{"compound": "AuRhSnS3", "space_group": "Cmcm", "method": "r2SCAN", "permittivity at 633 nm (ε1)": 8.7, "permittivity at 633 nm (ε2)": 14}
{"compound": "Hf3Cu2Al4", "space_group": "C2/m, No. 12", "method": "r2SCAN", "permittivity at 633 nm (ε1)": 2.8, "permittivity at 633 nm (ε2)": 18}
{"compound": "CaPd2Ga3", "space_group": "P6/mmm, No. 191", "method": "r2SCAN", "permittivity at 633 nm (ε1)": -10, "permittivity at 633 nm (ε2)": 12}
{"compound": "Sc4PtGa12", "space_group": "Im-3m, No. 229", "method": "r2SCAN", "permittivity at 633 nm (ε1)": -4.0, "permittivity at 633 nm (ε2)": 24}
{"compound": "YFeNi", "space_group": "Imma, No. 74", "method": "r2SCAN", "permittivity at 633 nm (ε1)": -4.3, "permittivity at 633 nm (ε2)": 22}
{"compound": "BaZnGa", "space_group": "Imm2, No. 44", "method": "r2SCAN", "permittivity at 633 nm (ε1)": 2.1, "permittivity at 633 nm (ε2)": 22}
{"compound": "In3Te4", "space_group": "P-43m, No. 215", "method": "r2SCAN+rVV10", "permittivity at 633 nm (ε1)": 8.5, "permittivity at 633 nm (ε2)": 0.19}
{"compound": "BaAuZn", "space_group": "P-6m2, No. 187", "method": "r2SCAN", "permittivity at 633 nm (ε1)": -5.6, "permittivity at 633 nm (ε2)": 13}
{"compound": "V3Sn", "space_group": "Pm-3n, No. 223", "method": "r2SCAN", "permittivity at 633 nm (ε1)": 9.0, "permittivity at 633 nm (ε2)": 25}
{"compound": "LaYPd4Ga2", "space_group": "P-6m2", "method": "r2SCAN", "permittivity at 633 nm (ε1)": -5.9, "permittivity at 633 nm (ε2)": 7.6}
{"compound": "Ca2Cu3Zn", "space_group": "Fmmm, No. 69", "method": "r2SCAN", "permittivity at 633 nm (ε1)": -11, "permittivity at 633 nm (ε2)": 7.7}
{"compound": "La2Ni4AlGe3", "space_group": "P-4m2, No. 115", "method": "r2SCAN", "permittivity at 633 nm (ε1)": -1.5, "permittivity at 633 nm (ε2)": 14}